ωB97X-D3(BJ) predicts that the abstraction reaction GaF<sub>3</sub> + CH<sub>3</sub> → GaF<sub>2</sub> + CH<sub>3</sub>F in the gas phase has a net atomic charge of Ga in the first product by Hirshfeld partitioning of 0.60 e, a C-F bond length in the second product (bond formed by the reaction) of 1.39 angstrom, a C–F Mayer bond order in the second product (new bond) of 0.86 and a Hirshfeld partial charge q(C) in the second product of -0.01 e.